* amorphous In-Ga-Zn-O (In:Ga:Zn = 3:2:1), metal with a share of the trapped electrons at an O vacancy holding one H (charge -1; with two electrons trapped on metals): r²SCAN (remark: such values missed their lab check, which had only other elements; a learned potential made the glass; most sites may ionize in a larger cell; some sites include a lasting rearrangement of the glass; most sites are probably less stable than at charge +1) size of the quadrupole coupling C_Q of ¹¹⁵In (mean over 39 sites where that is In) 249 MHz, size of the quadrupole coupling C_Q of ¹¹⁵In (lowest of 39 sites where that is In) 129 MHz, size of the quadrupole coupling C_Q of ¹¹⁵In (highest of 39 sites where that is In) 422 MHz, scatter (1σ) of the size of the quadrupole coupling C_Q of ¹¹⁵In (over 39 sites where that is In) 80 MHz, size of the quadrupole coupling C_Q of ¹¹⁵In (mean over the 10 sites where it's bonded to 3 O) 321 MHz, size of the quadrupole coupling C_Q of ¹¹⁵In (mean over the 14 sites where it's bonded to 4 O) 242 MHz
* amorphous In-Ga-Zn-O (In:Ga:Zn = 1:1:2), metal with a share of the trapped electrons at interstitial H (charge -1; with two electrons trapped on metals): LAK on r2SCAN geometries (remark: such values missed their lab check, which had only other elements; a learned potential made the glass; most sites may ionize in a larger cell; some sites aren't minima in HSE06; most sites include a lasting rearrangement of the glass; most sites are probably less stable than at charge +1) size of the quadrupole coupling C_Q of ¹¹⁵In (mean over 29 sites where that is In) 290 MHz, size of the quadrupole coupling C_Q of ¹¹⁵In (lowest of 29 sites where that is In) 86 MHz, size of the quadrupole coupling C_Q of ¹¹⁵In (highest of 29 sites where that is In) 420 MHz, scatter (1σ) of the size of the quadrupole coupling C_Q of ¹¹⁵In (over 29 sites where that is In) 97 MHz, size of the quadrupole coupling C_Q of ¹¹⁵In (mean over the 9 sites where it's bonded to 3 O) 323 MHz, size of the quadrupole coupling C_Q of ¹¹⁵In (mean over the 14 sites where it's bonded to 4 O) 296 MHz